First-principles data

Pt<sub>5</sub>GaP in P4/mmm; DFT (PBEsol); E<sub>form</sub>: -0.49 eV per atom
La<sub>2</sub>AgCd<sub>3</sub> in P-6m2; r2SCAN meta-GGA; E<sub>form</sub>: -0.38 eV per atom
TaTi<sub>3</sub> in I4/mmm; HSE06 hybrid DFT (remark: doubtful: it includes the strain energy of another functional's geometry); E<sub>form</sub>: 0.11 eV per atom
V<sub>3</sub>Cu in Cmmm; SevenNet-l3i5 (machine-learned potential); E<sub>form</sub>: 0.10 eV per atom